Computed values

| Compound | Symmetry | System | Functional | Remark | Result |
|---|---|---|---|---|---|
| cuprite Cu2O | - | substitutional Nb impurity at the Cu site | DD-RSH-CAM | this charge state isn't settled | Nb–O nearest-neighbour bond length for charge 0 1.74 Å; Nb off-site displacement, q = 0 0.17 Å |
| normal spinel MgAl2O4 | - | substitutional Nb impurity at the Al site | HSE06 | - | Nb–O nearest-neighbour bond length for charge +2 1.97 Å; Nb off-site displacement, q = +2 0.00 Å; Nb–O nearest-neighbour bond length for charge +1 2.01 Å; Nb off-site displacement, q = +1 0.00 Å; Nb–O nearest-neighbour bond length for charge 0 2.08 Å; Nb off-site displacement, q = 0 0.00 Å |
| YAG (Y3Al5O12) | Ia-3d | substitutional Nb impurity at the Al site, on the 16a site with 6 O neighbours at a mean 1.92 Å | HSE06 | - | Nb–O nearest-neighbour bond length for charge +2 1.96 Å; Nb off-site displacement, q = +2 0.00 Å; Nb–O nearest-neighbour bond length for charge +1 1.98 Å; Nb off-site displacement, q = +1 0.00 Å; Nb–O nearest-neighbour bond length for charge 0 2.08 Å; Nb off-site displacement, q = 0 0.00 Å |